Relaxed structures from a DFT study of C on S's site in Ge4SeS3 (P-1)

They can include metastable forms and reference structures, such as a clean host or a free molecule. Learned potentials proposed many of the starting structures, and made any amorphous part.

A periodic cell (CGe32S23Se8), relaxed in r2SCAN+rVV10:
64
Lattice="2.3529 -11.3034 -0.0003 -11.5463 -0.0593 -0.0006 -3.515 2.8268 -10.6645" pbc="T T T"
Ge -6.795 -7.402 -9.426
Ge -1.06 -7.445 -9.375
Ge -4.523 -4.638 -9.36
Ge -8.014 -1.775 -9.422
Ge -2.241 -1.787 -9.434
Ge -11.424 1.002 -9.375
Ge -10.287 -4.669 -9.342
Ge -5.659 1.04 -9.337
S -9.171 -7.874 -9.09
S -10.386 -2.238 -9.074
S -4.614 -2.21 -9.095
S -13.825 0.58 -9.112
S -8.056 0.649 -9.068
S -3.418 -7.86 -9.043
S -12.675 -5.089 -9.046
S -6.921 -4.997 -9.038
S -9.755 -5.068 -6.983
S -3.99 -5.019 -7.002
S -10.918 0.6 -7.012
S -5.121 0.618 -6.996
Se -6.335 -7.806 -6.937
Se -0.527 -7.826 -6.887
Se -7.508 -2.146 -6.929
Se -1.73 -2.148 -6.933
Ge -9.563 -7.472 -6.712
Ge -3.822 -7.427 -6.656
Ge -7.383 -4.671 -6.671
Ge -1.62 -4.685 -6.671
Ge -10.765 -1.807 -6.707
Ge -4.994 -1.789 -6.718
Ge -8.532 0.977 -6.691
Ge -2.738 0.956 -6.738
Ge -9.864 -9.591 -4.059
Ge -3.012 -1.15 -4.072
Ge -11.075 -3.943 -3.978
Ge -5.314 -3.856 -3.963
Ge -8.799 -1.106 -3.973
Ge -3.911 -9.441 -3.911
Ge -1.948 -6.949 -3.853
Ge -7.717 -6.761 -3.94
Se -12.061 -0.808 -3.754
S -7.548 -9.167 -3.661
Se -10.955 -6.47 -3.72
Se -5.202 -6.381 -3.717
S -8.693 -3.528 -3.67
S -2.92 -3.519 -3.686
Se -6.289 -0.72 -3.727
C -2.079 -8.883 -3.322
Ge -1.108 -9.67 -1.97
S 1.098 -9.169 -1.648
S -4.694 -9.146 -1.613
S -8.088 -6.356 -1.563
S -2.35 -6.262 -1.552
S -5.775 -3.515 -1.582
S 0.002 -3.534 -1.604
S -9.206 -0.708 -1.596
S -3.446 -0.63 -1.646
Ge -7.026 -9.587 -1.301
Ge -10.478 -6.754 -1.258
Ge -8.179 -3.922 -1.311
Ge -2.42 -3.867 -1.321
Ge -5.86 -1.091 -1.266
Ge -4.719 -6.731 -1.228
Ge -11.566 -1.18 -1.236

A periodic cell (CGe32S23Se8), relaxed in r2SCAN+rVV10 with forces of up to 0.21 eV/Å left:
64
Lattice="2.3529 -11.3034 -0.0003 -11.5463 -0.0593 -0.0006 -3.515 2.8268 -10.6645" pbc="T T T"
Ge -6.839 -7.418 -9.425
Ge -1.091 -7.418 -9.418
Ge -10.308 -4.632 -9.377
Ge -8.001 -1.788 -9.382
Ge -2.245 -1.797 -9.426
Ge -11.43 1.027 -9.372
Ge -4.458 -4.679 -9.298
Ge -5.679 1.007 -9.307
S -3.439 -7.88 -9.062
S -12.699 -5.078 -9.066
S -4.609 -2.258 -9.076
S -10.401 -2.216 -9.063
S -13.829 0.572 -9.101
S -9.235 -7.863 -9.037
S -6.876 -5 -9.047
S -8.06 0.642 -9.019
S -9.763 -5.039 -7.028
S -10.941 0.624 -7.012
S -5.113 0.592 -6.995
Se -0.519 -7.867 -6.884
Se -6.356 -7.784 -6.903
S -3.965 -5.069 -6.946
Se -7.511 -2.134 -6.875
Se -1.737 -2.137 -6.92
Ge -3.856 -7.472 -6.681
Ge -9.539 -7.433 -6.681
Ge -7.399 -4.662 -6.684
Ge -1.582 -4.681 -6.68
Ge -10.769 -1.782 -6.696
Ge -4.995 -1.812 -6.705
Ge -2.714 0.889 -6.746
Ge -8.567 0.999 -6.647
Ge -1.743 -7.004 -4.557
Ge -10.014 -9.491 -3.977
Ge -5.346 -3.879 -3.984
Ge -11.129 -3.786 -3.951
Ge -2.992 -1.186 -4.035
Ge -7.717 -6.716 -3.939
Ge -8.697 -1.005 -3.92
Ge -4.043 -9.248 -3.823
Se -10.925 -6.323 -3.804
S -2.93 -3.598 -3.794
Se -12.029 -0.72 -3.797
S -7.667 -9.121 -3.652
Se -5.189 -6.405 -3.671
Se -6.148 -0.617 -3.673
S -8.745 -3.432 -3.627
C -2.202 -8.447 -3.205
S -2.315 -7.139 -1.924
Ge -1.445 -9.439 -1.579
S 0.968 -9.047 -1.639
S -8.143 -6.307 -1.578
S -5.816 -3.554 -1.606
S -0.137 -3.363 -1.586
S -3.229 -1.098 -1.578
S -9.207 -0.631 -1.568
S -4.833 -9.173 -1.514
Ge -2.572 -3.476 -1.385
Ge -7.176 -9.549 -1.296
Ge 0.975 -6.651 -1.332
Ge -8.209 -3.893 -1.293
Ge -11.589 -1.033 -1.304
Ge -4.635 -6.835 -1.194
Ge -5.667 -1.157 -1.244

A periodic cell (CGe72S53Se18, charge -2), relaxed in r2SCAN+rVV10:
144
Lattice="6.8548 8.5378 -10.6638 6.9353 8.5062 10.6651 10.3842 -8.4173 -10.6642" pbc="T T T"
Ge 17.361 1.166 -19.906
S 15.468 -2.018 -17.407
Se 17.803 0.931 -17.411
Ge 14.556 1.2 -17.257
Ge 14.429 -0.797 -14.596
Ge 16.432 1.671 -14.603
Ge 18.84 4.767 -14.553
Ge 13.073 4.758 -14.541
Se 14.409 -3.41 -14.327
C 16.43 -0.378 -14.335
Se 13.218 2.235 -14.302
Se 18.99 2.251 -14.338
S 15.437 5.134 -14.258
S 21.221 5.157 -14.243
S 11.485 -3.383 -12.181
S 13.768 -0.562 -12.177
S 10.299 2.265 -12.171
S 16.076 2.275 -12.192
S 12.574 5.087 -12.171
S 18.349 5.106 -12.186
Ge 11.39 -0.956 -11.901
Ge 10.187 4.684 -11.878
Ge 15.956 4.684 -11.91
Ge 13.725 1.831 -11.8
Ge 12.515 7.502 -11.826
Ge 18.301 7.52 -11.832
Ge 15.075 -1.608 -9.398
Ge 8.1 4.124 -9.397
Ge 12.813 -4.484 -9.281
Ge 9.319 -1.644 -9.332
Ge 11.628 1.18 -9.289
Ge 17.396 1.197 -9.332
Ge 13.895 4.031 -9.348
Ge 19.68 4.055 -9.326
Ge 10.348 6.824 -9.34
Ge 16.243 6.83 -9.27
Ge 22.088 6.851 -9.103
S 10.439 -4.91 -8.983
S 12.701 -2.054 -9.009
S 9.245 0.776 -8.993
S 15.007 0.804 -9.009
S 11.518 3.598 -9.011
S 17.291 3.617 -9.007
S 8.053 6.443 -9.01
S 13.85 6.443 -9.006
S 19.638 6.459 -8.985
S 10.3 9.266 -8.99
S 16.13 9.264 -8.996
S 21.917 9.28 -8.95
S 10.955 6.415 -6.955
S 7.582 -4.939 -6.9
Se 9.795 -2.047 -6.865
Se 15.558 -2.006 -6.879
S 6.374 0.747 -6.932
S 12.156 0.759 -6.927
Se 14.376 3.639 -6.855
Se 8.585 3.668 -6.893
S 16.752 6.418 -6.922
Se 13.19 9.293 -6.871
Se 20.139 3.647 -6.836
Se 18.989 9.301 -6.839
Ge 9.975 -4.612 -6.592
Ge 6.528 -1.656 -6.639
Ge 12.292 -1.647 -6.642
Ge 14.526 1.112 -6.638
Ge 8.747 1.151 -6.628
Ge 5.341 4.033 -6.582
Ge 11.079 4.033 -6.645
Ge 16.888 4.02 -6.639
Ge 13.311 6.755 -6.643
Ge 19.156 6.76 -6.609
Ge 9.911 9.649 -6.607
Ge 15.698 9.673 -6.637
Ge 7.067 7.187 -5.192
Ge 8.445 -1.005 -3.878
Ge 14.249 -0.975 -3.867
Ge 5.04 1.871 -3.89
Ge 10.815 1.912 -3.882
Ge 16.599 1.924 -3.867
Ge 7.272 4.605 -3.895
Ge 13.048 4.682 -3.882
Ge 18.853 4.72 -3.884
Ge 9.653 7.578 -3.886
Ge 15.398 7.604 -3.873
Ge 11.875 10.345 -3.878
Ge 17.65 10.356 -3.874
Ge 14.233 13.255 -3.89
Se 5.186 -0.66 -3.666
Se 10.96 -0.615 -3.657
Se 9.768 5.048 -3.678
Se 14.387 10.727 -3.663
Se 16.744 -0.591 -3.604
S 7.423 2.18 -3.606
S 13.188 2.278 -3.578
S 18.968 2.303 -3.574
Se 15.55 5.068 -3.649
S 12.05 7.939 -3.606
S 17.77 7.96 -3.584
S 16.601 13.613 -3.585
Ge 6.543 7.64 -1.731
S 6.844 5.142 -1.607
S 9.042 7.889 -1.602
S 2.307 -0.633 -1.515
S 8.05 -0.601 -1.506
S 13.824 -0.569 -1.502
S 4.559 2.191 -1.516
S 10.312 2.24 -1.517
S 16.1 2.259 -1.5
S 12.623 5.098 -1.516
S 14.906 7.919 -1.505
S 11.47 10.736 -1.508
S 13.751 13.536 -1.516
Ge 2.177 1.79 -1.22
Ge 7.921 1.817 -1.246
Ge 13.713 1.85 -1.222
Ge 4.512 4.632 -1.207
Ge 10.243 4.663 -1.184
Ge 16.049 4.677 -1.159
Ge 12.518 7.526 -1.244
Ge 9.064 10.282 -1.213
Ge 14.855 10.344 -1.156
Ge 11.354 13.153 -1.219
Ge 13.752 15.927 -1.049
Ge 5.82 1.144 1.313
Ge 11.655 1.154 1.34
Ge 10.453 6.83 1.31
Ge 8.199 3.977 1.369
Ge 14.001 3.985 1.41
Ge 12.786 9.717 1.385
S 5.815 3.568 1.652
S 11.604 3.577 1.67
S 8.082 6.391 1.658
S 13.869 6.412 1.669
S 10.4 9.244 1.656
S 12.651 12.132 1.689
S 2.965 3.537 3.744
S 8.727 3.542 3.727
S 7.535 9.189 3.716
Se 10.954 6.433 3.795
Ge 5.326 3.89 4.022
Ge 11.099 3.903 4.031
Ge 7.673 6.794 4.024
Ge 9.901 9.549 4.025
Ge 9.61 7.471 6.774

A periodic cell (CGe72S53Se18), relaxed in r2SCAN+rVV10:
144
Lattice="6.8548 8.5378 -10.6638 6.9353 8.5062 10.6651 10.3842 -8.4173 -10.6642" pbc="T T T"
Ge 14.572 1.168 -17.337
Ge 14.468 -0.829 -14.559
Ge 18.837 4.738 -14.626
Ge 13.084 4.751 -14.63
Ge 16.461 1.646 -14.532
Se 13.224 2.225 -14.383
S 15.447 5.131 -14.32
S 21.218 5.123 -14.326
C 16.315 -0.285 -13.996
S 11.498 -3.406 -12.253
S 13.694 -0.552 -12.263
S 10.298 2.237 -12.251
S 12.588 5.07 -12.259
S 18.354 5.074 -12.259
S 16.034 2.326 -12.24
Ge 11.345 -0.973 -11.973
Ge 10.199 4.661 -11.97
Ge 15.945 4.718 -11.966
Ge 13.67 1.856 -11.892
Ge 12.525 7.488 -11.907
Ge 18.316 7.491 -11.91
Ge 10.495 -7.337 -9.409
Ge 12.82 -4.509 -9.365
Ge 9.317 -1.684 -9.426
Ge 15.096 -1.617 -9.437
Ge 11.634 1.138 -9.363
Ge 17.393 1.161 -9.379
Ge 8.135 3.968 -9.43
Ge 13.909 4.016 -9.42
Ge 19.681 4.032 -9.421
Ge 10.472 6.795 -9.367
Ge 16.247 6.825 -9.364
Ge 22.018 6.856 -9.358
S 10.438 -4.922 -9.063
S 12.73 -2.078 -9.094
S 9.245 0.735 -9.073
S 15.003 0.794 -9.051
S 11.532 3.567 -9.081
S 17.303 3.58 -9.089
S 8.082 6.388 -9.089
S 13.853 6.435 -9.072
S 19.633 6.444 -9.068
S 10.361 9.219 -9.079
S 16.138 9.252 -9.079
S 21.917 9.27 -9.066
S 7.571 -4.96 -6.99
S 6.38 0.692 -7.01
S 12.15 0.725 -6.998
S 5.229 6.337 -6.999
S 10.988 6.377 -7.003
S 16.767 6.4 -7.004
Se 9.804 -2.079 -6.938
Se 8.616 3.581 -6.934
Se 14.387 3.621 -6.929
Se 7.442 9.216 -6.915
Se 13.211 9.263 -6.938
Se 18.992 9.289 -6.921
Ge 9.944 -4.612 -6.68
Ge 6.533 -1.711 -6.715
Ge 12.308 -1.68 -6.721
Ge 8.752 1.047 -6.708
Ge 14.52 1.093 -6.685
Ge 5.352 3.933 -6.718
Ge 11.131 3.968 -6.718
Ge 16.899 3.998 -6.718
Ge 7.598 6.692 -6.727
Ge 13.366 6.739 -6.705
Ge 19.143 6.764 -6.687
Ge 9.954 9.624 -6.716
Ge 15.723 9.65 -6.714
Ge 7.329 4.587 -4.06
Ge 9.688 7.515 -4.052
Ge 8.459 -1.016 -3.961
Ge 14.233 -1.009 -3.954
Ge 5.037 1.882 -3.951
Ge 10.842 1.871 -3.97
Ge 16.611 1.927 -3.965
Ge 13.082 4.642 -3.961
Ge 18.864 4.714 -3.955
Ge 15.414 7.573 -3.974
Ge 17.65 10.338 -3.955
Ge 14.24 13.231 -3.963
Ge 11.85 10.321 -3.943
Se 9.825 4.993 -3.756
Se 10.976 -0.653 -3.734
Se 5.191 -0.648 -3.726
S 7.426 2.217 -3.675
S 13.21 2.239 -3.662
S 18.984 2.295 -3.663
Se 4.055 5.004 -3.73
Se 15.585 5.044 -3.735
S 12.018 7.907 -3.67
S 17.772 7.938 -3.662
Se 8.607 10.63 -3.726
Se 14.366 10.702 -3.724
S 16.613 13.59 -3.658
Ge 6.895 7.348 -1.969
S 2.275 -0.646 -1.584
S 8.046 -0.605 -1.586
S 13.835 -0.6 -1.586
S 4.566 2.196 -1.578
S 10.349 2.192 -1.599
S 16.12 2.226 -1.595
S 12.666 5.049 -1.593
S 6.875 5.084 -1.642
S 9.102 7.846 -1.641
S 14.911 7.886 -1.598
S 11.458 10.707 -1.569
S 13.749 13.535 -1.594
Ge 2.169 1.779 -1.306
Ge 7.961 1.802 -1.309
Ge 13.733 1.823 -1.298
Ge 4.451 4.619 -1.269
Ge 12.545 7.467 -1.302
Ge 9.067 10.322 -1.268
Ge 11.358 13.141 -1.302
Ge 10.298 4.604 -1.246
Ge 16.065 4.644 -1.247
Ge 14.858 10.306 -1.246
Ge 13.69 15.954 -1.246
Ge 5.881 1.132 1.243
Ge 11.664 1.138 1.256
Ge 8.22 3.943 1.32
Ge 13.991 3.959 1.32
Ge 10.474 6.787 1.268
Ge 12.796 9.613 1.298
S 5.829 3.551 1.587
S 11.599 3.556 1.593
S 8.104 6.357 1.59
S 13.874 6.385 1.585
S 10.408 9.204 1.588
S 12.694 12.038 1.583
S 7.545 9.175 3.642
S 2.959 3.488 3.657
S 8.736 3.518 3.668
Se 5.178 6.373 3.711
Se 10.96 6.402 3.746
Se 9.779 12.057 3.731
Ge 7.686 6.771 3.949
Ge 5.331 3.851 3.957
Ge 11.11 3.873 3.964
Ge 9.914 9.53 3.955
Ge 9.617 7.458 6.715
Se 6.361 7.814 6.928

A periodic cell (CGe72S53Se18, charge +2), relaxed in r2SCAN+rVV10:
144
Lattice="6.8548 8.5378 -10.6638 6.9353 8.5062 10.6651 10.3842 -8.4173 -10.6642" pbc="T T T"
Ge 14.556 1.164 -17.368
Ge 16.682 1.552 -14.804
Ge 18.833 4.793 -14.657
Ge 13.073 4.794 -14.601
Se 13.172 2.254 -14.398
Se 14.452 -3.173 -14.3
S 15.469 5.103 -14.27
S 21.197 5.16 -14.331
Ge 14.464 -0.615 -14.19
C 16.223 0.121 -13.316
S 15.903 1.676 -12.425
S 11.438 -3.348 -12.251
S 10.272 2.263 -12.28
S 12.557 5.123 -12.259
S 18.348 5.163 -12.266
S 13.435 -0.488 -12.079
Ge 11.09 -0.945 -12.003
Ge 10.165 4.695 -11.988
Ge 13.506 1.877 -11.896
Ge 16.046 4.873 -11.931
Ge 12.503 7.538 -11.934
Ge 15.058 -1.594 -9.493
Ge 17.283 1.126 -9.51
Ge 19.694 4.007 -9.465
Ge 10.483 -7.321 -9.418
Ge 12.829 -4.515 -9.361
Ge 9.3 -1.681 -9.409
Ge 8.129 3.96 -9.429
Ge 13.858 3.992 -9.429
Ge 10.466 6.799 -9.372
Ge 16.162 6.793 -9.448
Ge 22.033 6.854 -9.39
Ge 11.588 1.145 -9.347
S 17.279 3.514 -9.203
S 10.442 -4.917 -9.058
S 12.724 -2.083 -9.094
S 14.958 0.789 -9.079
S 11.487 3.567 -9.081
S 8.078 6.383 -9.099
S 13.813 6.426 -9.085
S 19.636 6.427 -9.123
S 10.356 9.224 -9.081
S 16.143 9.189 -9.132
S 21.911 9.278 -9.074
S 9.217 0.737 -9.046
S 16.782 6.331 -7.14
S 7.567 -4.964 -6.995
S 6.36 0.703 -7.002
S 12.151 0.723 -6.997
Se 20.14 3.622 -6.978
S 5.211 6.341 -7.032
S 10.972 6.383 -7.009
Se 9.815 -2.086 -6.922
Se 8.6 3.589 -6.928
Se 14.377 3.614 -6.947
Se 7.466 9.194 -6.911
Se 13.223 9.27 -6.946
Se 18.983 9.258 -6.945
Ge 16.895 3.943 -6.808
Ge 7.585 6.66 -6.754
Ge 19.146 6.716 -6.761
Ge 9.937 -4.613 -6.695
Ge 6.534 -1.705 -6.702
Ge 12.325 -1.679 -6.715
Ge 8.724 1.06 -6.683
Ge 14.511 1.097 -6.67
Ge 5.332 3.938 -6.748
Ge 11.113 3.978 -6.715
Ge 13.346 6.746 -6.704
Ge 9.986 9.618 -6.722
Ge 15.743 9.59 -6.741
Ge 8.482 -1.034 -3.972
Ge 14.23 -0.968 -3.972
Ge 5.042 1.949 -3.951
Ge 10.841 1.9 -3.992
Ge 16.63 1.977 -3.987
Ge 7.336 4.638 -4.041
Ge 13.068 4.662 -3.985
Ge 9.632 7.518 -4.008
Ge 15.368 7.584 -4.009
Ge 11.849 10.323 -3.977
Ge 17.601 10.375 -3.989
Ge 14.234 13.247 -3.984
Ge 18.854 4.822 -3.935
Se 16.75 -0.573 -3.791
Se 15.572 5.057 -3.779
Se 14.359 10.708 -3.754
Se 5.183 -0.58 -3.749
Se 10.985 -0.627 -3.742
S 13.211 2.261 -3.691
S 19.004 2.38 -3.678
Se 9.817 5.009 -3.73
S 11.964 7.914 -3.681
S 17.731 7.959 -3.713
Se 8.637 10.684 -3.666
S 16.605 13.623 -3.678
S 7.425 2.269 -3.648
S 2.277 -0.592 -1.602
S 8.051 -0.612 -1.6
S 13.855 -0.547 -1.602
S 10.366 2.195 -1.607
S 4.565 2.261 -1.58
S 16.126 2.256 -1.62
S 12.663 5.064 -1.607
S 6.873 5.159 -1.622
S 9.157 7.852 -1.584
S 14.875 7.903 -1.631
S 11.473 10.718 -1.584
S 13.743 13.57 -1.616
Ge 2.164 1.841 -1.325
Ge 7.987 1.813 -1.283
Ge 13.741 1.872 -1.327
Ge 16.015 4.663 -1.281
Ge 6.869 7.466 -1.273
Ge 12.52 7.479 -1.308
Ge 14.83 10.323 -1.271
Ge 11.37 13.153 -1.307
Ge 13.691 15.997 -1.297
Ge 11.495 -0.93 -1.248
Ge 10.311 4.605 -1.228
Ge 4.511 4.667 -1.201
Ge 9.13 10.267 -1.181
Ge 5.88 1.109 1.232
Ge 11.681 1.121 1.233
Ge 8.249 3.869 1.305
Ge 14.001 3.959 1.307
Ge 10.54 6.735 1.269
Ge 12.827 9.598 1.294
S 5.852 3.523 1.583
S 11.607 3.539 1.577
S 8.179 6.266 1.596
S 13.872 6.383 1.599
S 10.438 9.168 1.561
S 12.684 12.029 1.565
S 7.558 9.123 3.462
S 8.767 3.452 3.647
Se 5.211 6.372 3.625
S 2.977 3.484 3.656
Se 10.975 6.372 3.748
Ge 5.35 3.854 3.939
Ge 7.704 6.75 3.919
Ge 9.905 9.509 3.895
Ge 11.136 3.834 3.951
Ge 9.606 7.5 6.703

A periodic cell (CGe72S53Se18, charge -1, atomic moments summing to 0.7 μB), relaxed in r2SCAN+rVV10:
144
Lattice="6.8548 8.5378 -10.6638 6.9353 8.5062 10.6651 10.3842 -8.4173 -10.6642" pbc="T T T"
Ge 17.365 1.134 -19.917
Se 17.819 0.855 -17.386
Ge 14.538 1.212 -17.249
Ge 14.4 -0.816 -14.585
Ge 16.443 1.682 -14.594
Ge 13.075 4.756 -14.554
Ge 18.83 4.777 -14.56
Se 14.39 -3.394 -14.321
C 16.404 -0.373 -14.348
Se 13.219 2.229 -14.313
Se 18.969 2.253 -14.338
S 15.445 5.127 -14.268
S 21.215 5.144 -14.255
S 11.486 -3.398 -12.181
S 13.768 -0.57 -12.193
S 10.3 2.252 -12.184
S 16.079 2.267 -12.207
S 12.582 5.082 -12.187
S 18.358 5.099 -12.189
Ge 11.384 -0.971 -11.91
Ge 10.193 4.675 -11.893
Ge 15.967 4.683 -11.916
Ge 13.724 1.826 -11.813
Ge 12.522 7.499 -11.839
Ge 18.31 7.514 -11.838
Ge 9.315 -1.651 -9.35
Ge 15.089 -1.637 -9.384
Ge 13.918 4.013 -9.355
Ge 8.116 4.106 -9.412
Ge 10.364 6.798 -9.351
Ge 12.831 -4.53 -9.266
Ge 11.643 1.156 -9.3
Ge 17.42 1.18 -9.32
Ge 19.723 4.046 -9.316
Ge 16.248 6.826 -9.285
Ge 22.119 6.85 -9.113
S 10.456 -4.959 -8.959
S 12.713 -2.096 -9.006
S 9.254 0.762 -9.007
S 15.025 0.783 -9.014
S 11.542 3.574 -9.024
S 17.33 3.607 -9.007
S 8.07 6.422 -9.029
S 13.861 6.428 -9.018
S 19.688 6.451 -8.96
S 10.305 9.239 -8.991
S 16.124 9.259 -9.013
S 21.928 9.264 -8.942
S 10.974 6.389 -6.965
S 7.566 -4.933 -6.913
Se 9.795 -2.053 -6.877
Se 15.565 -2.027 -6.877
S 6.381 0.74 -6.942
S 12.168 0.734 -6.938
Se 8.612 3.648 -6.911
Se 14.396 3.622 -6.862
S 16.759 6.412 -6.936
Se 13.191 9.277 -6.884
Se 18.977 9.307 -6.85
Ge 6.531 -1.664 -6.653
Ge 11.107 4.008 -6.661
S 5.161 6.384 -6.706
Ge 13.328 6.739 -6.654
Ge 15.699 9.662 -6.65
Ge 9.949 -4.59 -6.583
Ge 12.3 -1.669 -6.648
Ge 8.758 1.133 -6.64
Ge 14.541 1.091 -6.646
Ge 5.389 4 -6.574
Ge 16.905 4.01 -6.648
Ge 19.14 6.77 -6.595
Ge 9.942 9.592 -6.609
Ge 7 7.209 -5.21
Ge 8.457 -1.011 -3.894
Ge 14.252 -0.985 -3.871
Ge 5.034 1.87 -3.91
Ge 10.831 1.899 -3.897
Ge 16.602 1.91 -3.876
Ge 7.325 4.617 -3.94
Ge 13.065 4.662 -3.894
Ge 18.831 4.718 -3.889
Ge 9.657 7.528 -3.93
Ge 15.403 7.581 -3.89
Ge 11.876 10.335 -3.898
Ge 17.647 10.347 -3.886
Ge 14.237 13.239 -3.906
Se 5.194 -0.657 -3.679
Se 10.971 -0.623 -3.662
Se 9.802 5.021 -3.678
Se 15.562 5.047 -3.655
Se 14.385 10.708 -3.677
S 7.419 2.212 -3.639
S 13.201 2.261 -3.588
S 18.972 2.302 -3.588
S 12.028 7.923 -3.629
S 17.772 7.946 -3.596
S 16.605 13.603 -3.596
S 6.837 5.155 -1.673
Ge 6.548 7.631 -1.719
S 9.027 7.881 -1.659
S 2.31 -0.638 -1.53
S 8.054 -0.591 -1.525
S 13.833 -0.581 -1.504
S 4.56 2.195 -1.537
S 10.323 2.224 -1.527
S 16.11 2.241 -1.506
S 12.634 5.081 -1.523
S 14.903 7.901 -1.524
S 11.459 10.726 -1.528
S 13.751 13.523 -1.533
Ge 7.93 1.825 -1.262
Ge 12.517 7.506 -1.255
Ge 2.177 1.786 -1.24
Ge 13.723 1.838 -1.232
Ge 4.51 4.628 -1.208
Ge 10.262 4.639 -1.169
Ge 16.052 4.66 -1.163
Ge 9.063 10.271 -1.217
Ge 14.857 10.327 -1.168
Ge 11.352 13.145 -1.239
Ge 13.754 15.918 -1.082
Ge 5.824 1.131 1.302
Ge 11.648 1.153 1.322
Ge 10.458 6.821 1.306
Ge 8.203 3.963 1.367
Ge 13.987 3.988 1.39
Ge 12.79 9.707 1.379
S 5.817 3.555 1.644
S 8.085 6.381 1.639
S 11.593 3.575 1.655
S 13.864 6.414 1.65
S 10.403 9.236 1.651
S 12.668 12.125 1.702
S 8.725 3.531 3.719
S 7.55 9.181 3.721
S 2.975 3.474 3.759
Se 10.957 6.429 3.787
Se 9.803 12.068 3.842
Ge 5.34 3.864 4.021
Ge 11.096 3.898 4.02
Ge 7.685 6.778 4.01
Ge 9.92 9.538 4.024
Ge 9.615 7.464 6.76
Se 6.367 7.812 7.046

A periodic cell (CGe72S53Se18, charge +1, atomic moments summing to 0.7 μB), relaxed in r2SCAN+rVV10:
144
Lattice="6.8548 8.5378 -10.6638 6.9353 8.5062 10.6651 10.3842 -8.4173 -10.6642" pbc="T T T"
Ge 14.539 1.162 -17.357
Ge 16.715 1.545 -14.982
Ge 18.86 4.768 -14.684
Ge 13.058 4.752 -14.609
Se 14.454 -3.246 -14.354
Se 13.173 2.219 -14.388
Ge 14.436 -0.612 -14.323
S 15.463 5.077 -14.335
S 21.215 5.141 -14.332
C 16.252 0.143 -13.534
S 15.964 1.666 -12.496
S 11.46 -3.388 -12.255
S 10.285 2.234 -12.262
S 12.573 5.084 -12.256
S 18.342 5.092 -12.295
S 13.52 -0.547 -12.13
Ge 16.047 4.637 -12.066
Ge 11.165 -0.983 -11.99
Ge 10.18 4.659 -11.976
Ge 13.606 1.816 -11.892
Ge 12.507 7.494 -11.927
Ge 18.311 7.543 -11.917
Ge 15.078 -1.641 -9.453
Ge 10.47 -7.341 -9.409
Ge 12.831 -4.532 -9.36
Ge 9.29 -1.7 -9.412
Ge 11.608 1.128 -9.352
Ge 17.386 1.103 -9.39
Ge 8.123 3.942 -9.435
Ge 13.882 3.982 -9.411
Ge 19.687 3.993 -9.428
Ge 10.473 6.778 -9.361
Ge 16.192 6.774 -9.409
Ge 22.024 6.832 -9.364
S 10.432 -4.946 -9.064
S 12.704 -2.11 -9.083
S 9.228 0.717 -9.063
S 15.008 0.762 -9.074
S 17.297 3.524 -9.139
S 11.505 3.55 -9.075
S 8.079 6.363 -9.103
S 13.822 6.411 -9.068
S 19.632 6.415 -9.094
S 10.345 9.2 -9.063
S 16.137 9.185 -9.112
S 21.904 9.26 -9.061
S 16.772 6.347 -7.082
S 7.554 -4.977 -6.996
S 6.362 0.682 -7.007
S 12.154 0.701 -7.004
S 5.224 6.321 -7.009
S 10.971 6.363 -7.001
Se 9.798 -2.097 -6.924
Se 8.6 3.565 -6.935
Se 14.382 3.593 -6.929
Se 7.472 9.155 -6.887
Se 13.216 9.251 -6.937
Se 18.978 9.264 -6.934
Ge 16.896 3.952 -6.761
Ge 9.925 -4.623 -6.706
Ge 6.523 -1.721 -6.704
Ge 12.312 -1.703 -6.718
Ge 8.729 1.035 -6.7
Ge 14.524 1.066 -6.695
Ge 5.336 3.919 -6.717
Ge 11.111 3.958 -6.71
Ge 7.606 6.607 -6.746
Ge 13.348 6.726 -6.697
Ge 19.14 6.723 -6.729
Ge 9.999 9.604 -6.694
Ge 15.73 9.597 -6.732
Ge 8.471 -1.04 -3.962
Ge 14.235 -0.99 -3.964
Ge 10.826 1.889 -3.969
Ge 16.626 1.943 -3.972
Ge 7.316 4.604 -4.014
Ge 13.059 4.647 -3.972
Ge 18.873 4.775 -3.951
Ge 9.626 7.508 -3.97
Ge 15.371 7.568 -3.985
Ge 11.858 10.303 -3.969
Ge 17.603 10.349 -3.975
Ge 14.237 13.221 -3.968
Ge 5.036 1.906 -3.947
Se 15.562 5.039 -3.761
Se 5.185 -0.629 -3.746
Se 10.97 -0.647 -3.741
S 7.425 2.217 -3.662
S 13.198 2.245 -3.676
S 19 2.335 -3.668
Se 9.813 4.986 -3.728
S 11.974 7.896 -3.68
S 17.734 7.939 -3.694
Se 8.67 10.662 -3.733
Se 14.368 10.686 -3.741
S 16.608 13.591 -3.665
S 6.877 5.099 -1.661
S 2.28 -0.637 -1.595
S 8.049 -0.643 -1.594
S 13.823 -0.581 -1.594
S 4.557 2.213 -1.582
S 10.345 2.176 -1.592
S 16.111 2.232 -1.605
S 12.659 5.05 -1.595
S 9.129 7.855 -1.595
S 14.88 7.879 -1.607
S 11.467 10.704 -1.586
S 13.743 13.536 -1.597
Ge 6.774 7.493 -1.351
Ge 2.166 1.796 -1.322
Ge 7.957 1.788 -1.298
Ge 13.72 1.842 -1.319
Ge 4.513 4.635 -1.257
Ge 16.03 4.643 -1.273
Ge 12.509 7.468 -1.308
Ge 14.841 10.297 -1.256
Ge 11.359 13.128 -1.302
Ge 13.695 15.958 -1.26
Ge 10.294 4.594 -1.232
Ge 9.094 10.261 -1.226
Ge 5.869 1.107 1.242
Ge 11.666 1.113 1.237
Ge 8.216 3.9 1.299
Ge 13.984 3.951 1.302
Ge 10.475 6.76 1.255
Ge 12.793 9.6 1.295
S 5.827 3.522 1.587
S 11.594 3.529 1.577
S 8.112 6.305 1.603
S 13.852 6.371 1.594
S 10.402 9.185 1.581
S 12.678 12.024 1.579
S 8.743 3.457 3.647
S 7.55 9.122 3.63
S 2.965 3.464 3.665
Se 5.188 6.364 3.699
Se 10.96 6.382 3.738
Se 9.761 12.04 3.726
Ge 11.107 3.845 3.947
Ge 9.913 9.505 3.946
Ge 5.339 3.842 3.955
Ge 7.694 6.729 3.962
Ge 9.612 7.462 6.705
Se 6.362 7.815 6.918
